[PET-OMat-S (machine-learned potential)] AcCsSeTe [#160], -0.8% uniaxial strain parallel to [0001] (remark: without LO-TO splitting): top zone-centre optical mode = 124 cm-1
[rVV10] NaCdI3 [C2/m] (remark: without LO-TO splitting): top zone-centre optical mode = 159 cm-1